Computed values

Calculations on H at an interstitial site (H_i) in AlCdCuTe3 (No. 8) (in the growth that favours it most) with r²SCAN+rVV10 with HSE06 band edges yield a formation energy with Fermi level at valence band top (charge +1) of 1.28 eV, a formation energy with Fermi level at valence band top (charge 0) of 1.98 eV and a formation energy with Fermi level at valence band top (charge -1) of 2.10 eV.